| Compound | Case | Method | Remark | Result |
|---|---|---|---|---|
| hexagonal boron nitride | H_i, spin magnetic moments of 1 and 0 μB in charge states 0 and -1, respectively | DD-r2SCAN | one charge is never the lowest (negative U); such values missed their lab check | emission width at 0 K (electron capture at charge 0) 0.75 eV; emission width at 0 K (hole capture at charge -1) 0.56 eV |
| ZrO2(-111) (monoclinic, clean surface) | Si atom (in C3H9Si; bonded to 3 C, and to O of the surface) of reacted SiMe3F (split into C3H9Si (on O) and F (on Zr)), θ = 0.75 nm⁻² | HSE06 ΔSCF on r2SCAN+rVV10 geometries | its lab check passed, but had no case like this; other products may be lower | core-level Si 2p3/2 binding energy (from the vacuum level of the adsorbate-free surface, calibrated to one measured line) 105.99 eV |